rhombohedral ordered Ge<sub>0.25</sub>Si<sub>0.75</sub> (space group R3, No. 146) was studied in DFT (PBEsol), where its lattice constant a equals 6.702 Å and its lattice constant c equals 19.18 Å.